[rev-vdW-DF2 with spin-orbit coupling] monolayer GaSe-type AlSe on a polar monolayer of α-In2Se3-type Ga2Se3, 1×1 on 1×1 cells, the polar layer strained to fit, as the polar layer's dipole switches from away from GaSe-type AlSe to toward it (remark: not checked against measurements): change in the mean electrostatic potential at GaSe-type AlSe's atoms relative to the polar layer's = 1.032 V